First-principles data

With HSEsol, we obtain for a (10-10)-oriented surface of V2Mo3Cr4 (No. 164) (10.9 Å thick film) a density of states within about 0.2 eV of the Fermi level of 0.424 states/eV per atom. Calculations on a (100)-oriented surface of Zr2Ni2Sn (No. 136) (10.5 Å thick film) with HSEsol yield a density of states within about 0.2 eV of the Fermi level of 0.515 states/eV per atom. Calculations on a (100)-oriented surface of ThIrSi3 (No. 107) (4.2 Å thick film) with DFT-PBEsol yield a density of states within about 0.2 eV of the Fermi level of 0.487 states/eV per atom. Calculations on a (010)-oriented surface of Al2Cu (No. 11) (8.4 Å thick film) with r²SCAN+D4 (remark: doubtful) yield a density of states within about 0.2 eV of the Fermi level of 0.256 states/eV per atom. With HSEsol, we obtain for a (100)-oriented surface of V2WCr3 (No. 65) (8.3 Å thick film) a density of states within about 0.2 eV of the Fermi level of 0.666 states/eV per atom. With HSE12s, we obtain for the (110) surface of HfPd5In4 (P4/mmm) (9.4 Å film) (remark: doubtful) a density of states within about 0.2 eV of the Fermi level of 0.316 states/eV per atom. With v2-sregTM, we obtain for the (11-20) surface of Sc3Sb2S (P-3m1) (7.8 Å film) a density of states within about 0.2 eV of the Fermi level of 0.467 states/eV per atom. Calculations on a (100)-oriented surface of TaVMo (No. 129) (7.8 Å thick film) with TM yield a density of states within about 0.2 eV of the Fermi level of 0.889 states/eV per atom. With DFT-PBEsol, we obtain for a film, in (11-20) orientation, of GdB2 (gadolinium diboride) (roughly 8 Å in thickness, outermost Gd sites occupied by Hf) a density of states within about 0.2 eV of the Fermi level of 0.562 states/eV per atom, a spin polarisation near the Fermi level of -14.58 % and a largest spin moment on one atom of 6.957 μB. Calculations on the (001) surface of NbRh8 (I4/mmm) (5.7 Å film) with DFT-PBEsol yield a density of states within about 0.2 eV of the Fermi level of 1.617 states/eV per atom. Calculations on an atomically thin sheet of NbTe3 (No. 63) (layer count 2) with rev-vdW-DF2 yield a density of states within about 0.2 eV of the Fermi level of 0.454 states/eV per atom. With N12, we obtain for the (100) surface of Zr5FePt2 (Pbam) (3.6 Å film) a density of states within about 0.2 eV of the Fermi level of 0.961 states/eV per atom. Calculations on a film, in (110) orientation, of VWFe2 (roughly 8 Å in thickness, outermost Fe sites occupied by Ni) with DFT-r2SCAN yield a density of states within about 0.2 eV of the Fermi level of 0.713 states/eV per atom. Calculations on the (100) surface of WFe2Ni (I-4m2) (5.4 Å film) with SOGGA yield a density of states within about 0.2 eV of the Fermi level of 1.207 states/eV per atom, a spin polarisation near the Fermi level of -30.06 % and a largest spin moment on one atom of 2.710 μB. With DFT-r2SCAN, we obtain for a (110)-oriented surface of MnP-type iridium monosilicide (No. 62) (7.0 Å thick film) a density of states within about 0.2 eV of the Fermi level of 0.438 states/eV per atom. With HISS, we obtain for TaNbInC (No. 187) a density of states within about 0.2 eV of the Fermi level of 0.330 states/eV per atom. Calculations on a (10-10)-oriented surface of PdPtGe (No. 186) (14.2 Å thick film) with r²SCAN+SOC yield a density of states within about 0.2 eV of the Fermi level of 0.379 states/eV per atom. Calculations on a (110) film of Sr2MgAu (about 8 Å thick (on the ordered crystal's own axes)) with DFT-HSE06 (remark: doubtful) yield a density of states within about 0.2 eV of the Fermi level of 0.757 states/eV per atom. With rev-vdW-DF2, we obtain for BiIn2SbTe6 (No. 6) a density of states within about 0.2 eV of the Fermi level of 0.116 states/eV per atom. With DFT-PBEsol, we obtain for a (100)-oriented surface of Cs2IrFCl5 (No. 107) (14.2 Å thick film) a density of states within about 0.2 eV of the Fermi level of 0.782 states/eV per atom, a spin polarisation near the Fermi level of -87.68 % and a largest spin moment on one atom of 0.529 μB. With DFT-PBEsol, we obtain for a (100)-oriented surface of CoNi2Al4 (No. 12) (8.8 Å thick film) a density of states within about 0.2 eV of the Fermi level of 0.383 states/eV per atom. With DFT (LDA), we obtain for an atomically thin sheet of VCl3 (vanadium trichloride) (No. 12) (layer count 1) a density of states within about 0.2 eV of the Fermi level of 1.001 states/eV per atom, a spin polarisation near the Fermi level of 100 % and a largest spin moment on one atom of 1.795 μB. Calculations on a (110)-oriented surface of Y8FeGa2 (No. 12) (4.8 Å thick film) with DFT-PBEsol yield a density of states within about 0.2 eV of the Fermi level of 1.058 states/eV per atom. With DFT-HSE06, we obtain for the (10-10) surface of Zr6ZnSb2 (P-62m) (13.2 Å film) a density of states within about 0.2 eV of the Fermi level of 0.658 states/eV per atom. Calculations on Ir4Rh (No. 166) with mBEEF yield a density of states within about 0.2 eV of the Fermi level of 0.959 states/eV per atom. With GAM, we obtain for a (11-20)-oriented surface of Ti4ZnGeC2 (No. 187) (7.6 Å thick film) a density of states within about 0.2 eV of the Fermi level of 0.644 states/eV per atom. With WC, we obtain for a (100)-oriented surface of V5Pd (No. 12) (13.3 Å thick film) a density of states within about 0.2 eV of the Fermi level of 1.046 states/eV per atom. With DFT-PBEsol, we obtain for a (101)-oriented surface of Hf5Te4 (No. 87) (14.1 Å thick film) a density of states within about 0.2 eV of the Fermi level of 0.641 states/eV per atom. Calculations on the (110) surface of VW2Ge3Si3 (I4mm) (9.1 Å film) with WC yield a density of states within about 0.2 eV of the Fermi level of 0.672 states/eV per atom. Calculations on the (110) surface of ZrNi2Sn (Fm-3m) (4.4 Å film) with DFT-r2SCAN yield a density of states within about 0.2 eV of the Fermi level of 0.814 states/eV per atom. With DFT-HSE06, we obtain for a (110) film of Co2Pt (about 7 Å thick ({100} on the underlying cubic axes), with Rh for the outermost Co) (remark: doubtful: the cells may be in different spin or electronic states, so their differences needn't come from the stated change) a density of states within about 0.2 eV of the Fermi level of 0.508 states/eV per atom, a spin polarisation near the Fermi level of -35.75 % and a largest spin moment on one atom of 2.284 μB. With GAM, we obtain for the (11-20) surface of PtPdNi2 (R-3m) (8.0 Å film) a density of states within about 0.2 eV of the Fermi level of 1.669 states/eV per atom, a spin polarisation near the Fermi level of -78.47 % and a largest spin moment on one atom of 0.919 μB.